Simulation summary

- Sn on one Si site 0.3 Å below the Si-terminated C49-TiSi2(021) surface, axes a < c < b: rev-vdW-DF2 (remark: the real surface would probably be partly covered by its own adatoms) Sn height above the topmost atoms of the clean surface 0.24 angstrom, shift of Sn from its lattice site 0.51 angstrom, shortest Sn–Si distance 2.83 angstrom, shortest Sn–Ti distance 2.96 angstrom, QTAIM charge of Sn -0.04 e, maximum host-atom displacement Δr_max 0.07 angstrom